Simulation summary

## gaseous AlF3(SMe2)⁻, doublet, in loosely held pieces, anion of: (dimethyl sulfide)trifluoroaluminium
ωB97X-D3(BJ) results
shortest Al–F distance: 1.701 angstrom
Al-S internuclear distance: 2.248 angstrom